Calculated properties

Calculations on carbon incorporated on the phosphorus sublattice (C_P) in calcium iridium nickel phosphide CaIrNiP2 in I-4m2 (substitution level 1/10) with PBEsol+DMFT yield a largest lasting magnetic moment of any d shell in the paramagnetic regime of 0.073 μ_B and a largest instantaneous d-shell magnetic moment of 0.975 μ_B. Calculations on Os substituting for Ru (site 2 of 2) in Mg3RuO6 in R-3 (1 in 4) with PBEsol+DMFT yield a largest lasting magnetic moment of any d shell in the paramagnetic regime of 2.179 μ_B and a largest instantaneous d-shell magnetic moment of 2.556 μ_B. With PBEsol+DMFT, we obtain for the (0001) surface of Ti6Al2O in P-3m1 (9.3 Å film) a largest lasting magnetic moment of any d shell in the paramagnetic regime of 0.504 μ_B, a largest instantaneous d-shell magnetic moment of 1.708 μ_B and a m*/m_band of 1.398. Calculations on the niobium sulfide Nb3S4 in P63/m with PBEsol+DMFT yield a largest lasting magnetic moment of any d shell in the paramagnetic regime of 0.088 μ_B and a largest instantaneous d-shell magnetic moment of 1.657 μ_B. Calculations on a neutral titanium vacancy defect (Vac_Ti) in hafnium tungsten titanium oxide HfWTi2O8 in Cmmm (24 atoms/cell) with PBEsol+DMFT yield a largest lasting magnetic moment of any d shell in the paramagnetic regime of 0.000 μ_B and a largest instantaneous d-shell magnetic moment of 1.192 μ_B. Calculations on MnGa12 intermetallic in Im-3 with PBEsol+DMFT yield a largest lasting magnetic moment of any d shell in the paramagnetic regime of 1.833 μ_B, a largest instantaneous d-shell magnetic moment of 2.692 μ_B and a m*/m_band of 2.113. With PBEsol+DMFT, we obtain for Nb5Mo intermetallic in Cmmm a largest lasting magnetic moment of any d shell in the paramagnetic regime of 0.109 μ_B, a largest instantaneous d-shell magnetic moment of 1.750 μ_B and a m*/m_band of 1.111. Calculations on a nanosheet of vanadium tin selenide VSn2Se6 in P-31m (1-layer) with PBEsol+DMFT yield a largest lasting magnetic moment of any d shell in the paramagnetic regime of 0.581 μ_B, a largest instantaneous d-shell magnetic moment of 1.878 μ_B and a m*/m_band of 1.361. With PBEsol+DMFT, we obtain for a neutral selenium-on-iodine antisite (Se_I) in Mo3Se3I in R-3 (28 atoms/cell) a largest lasting magnetic moment of any d shell in the paramagnetic regime of 0.175 μ_B and a largest instantaneous d-shell magnetic moment of 1.740 μ_B. With PBEsol+DMFT, we obtain for phosphorus incorporated on the arsenic sublattice (P_As) in a sheet of Ni5AsTe2 (substitution level 1/4) a largest lasting magnetic moment of any d shell in the paramagnetic regime of 0.071 μ_B and a largest instantaneous d-shell magnetic moment of 0.993 μ_B. Calculations on FeIr4Rh3 intermetallic in C2/m with PBEsol+DMFT yield a largest lasting magnetic moment of any d shell in the paramagnetic regime of 2.354 μ_B and a largest instantaneous d-shell magnetic moment of 2.703 μ_B. Calculations on aluminum incorporated on the nickel sublattice (Al_Ni) in strontium nickel copper antimonide Sr2NiCuSb2 in P-6m2 (substitution level 1/4) with PBEsol+DMFT yield a largest lasting magnetic moment of any d shell in the paramagnetic regime of 0.096 μ_B and a largest instantaneous d-shell magnetic moment of 0.896 μ_B. Calculations on the vanadium molybdenum nitride VMoN2 in Pmm2 with PBEsol+DMFT yield a largest lasting magnetic moment of any d shell in the paramagnetic regime of 0.135 μ_B, a largest instantaneous d-shell magnetic moment of 1.689 μ_B and a m*/m_band of 1.185. Calculations on Ge substituting for Sb in TiCu2Sb in P4/mmm (1 in 8) with PBEsol+DMFT yield a largest lasting magnetic moment of any d shell in the paramagnetic regime of 0.198 μ_B and a largest instantaneous d-shell magnetic moment of 1.703 μ_B. With PBEsol+DMFT, we obtain for Br substituting for Cl in K4MnCl6 in Im-3m (1 in 18) a largest lasting magnetic moment of any d shell in the paramagnetic regime of 4.872 μ_B and a largest instantaneous d-shell magnetic moment of 4.884 μ_B. With PBEsol+DMFT, we obtain for a neutral zinc vacancy defect (Vac_Zn) in Hf2Fe2Zn intermetallic in P4/mbm (30 atoms/cell) a largest lasting magnetic moment of any d shell in the paramagnetic regime of 0.728 μ_B and a largest instantaneous d-shell magnetic moment of 1.895 μ_B. With PBEsol+DMFT, we obtain for the (11-20) surface of Co2AgCu in R-3m (3.9 Å film) a largest lasting magnetic moment of any d shell in the paramagnetic regime of 1.668 μ_B, a largest instantaneous d-shell magnetic moment of 1.865 μ_B and a m*/m_band of 7.206. With PBEsol+DMFT, we obtain for the CoSb2O6(10-10) surface in P-31m (9.0 Å thick layer) (remark: not the ground state) a largest lasting magnetic moment of any d shell in the paramagnetic regime of 2.955 μ_B and a largest instantaneous d-shell magnetic moment of 2.967 μ_B. Calculations on Cr3N2 in R-3c with PBEsol+DMFT yield a largest lasting magnetic moment of any d shell in the paramagnetic regime of 0.398 μ_B and a largest instantaneous d-shell magnetic moment of 2.002 μ_B. With PBEsol+DMFT, we obtain for the (001) facet of Fe2Co3Pt4 intermetallic in C2/m (7.5 Å thick layer) a largest lasting magnetic moment of any d shell in the paramagnetic regime of 2.637 μ_B and a largest instantaneous d-shell magnetic moment of 2.843 μ_B. With PBEsol+DMFT, we obtain for Sc substituting for W in NiWO4 in P2/c (1 in 4) (remark: not the ground state) a largest lasting magnetic moment of any d shell in the paramagnetic regime of 1.788 μ_B and a largest instantaneous d-shell magnetic moment of 1.853 μ_B. Calculations on a neutral manganese vacancy defect (Vac_Mn) (14-fold site) in Mn3Ga4 intermetallic in R-3m (28 atoms/cell) with PBEsol+DMFT yield a largest lasting magnetic moment of any d shell in the paramagnetic regime of 2.582 μ_B and a largest instantaneous d-shell magnetic moment of 2.990 μ_B. With PBEsol+DMFT, we obtain for the (101) facet of CoPt intermetallic in I41/amd (10.0 Å thick layer) a largest lasting magnetic moment of any d shell in the paramagnetic regime of 1.719 μ_B, a largest instantaneous d-shell magnetic moment of 1.961 μ_B and a m*/m_band of 3.574. With PBEsol+DMFT, we obtain for TaMoGe2Si2 in Amm2 a largest lasting magnetic moment of any d shell in the paramagnetic regime of 0.105 μ_B, a largest instantaneous d-shell magnetic moment of 1.728 μ_B and a m*/m_band of 1.046.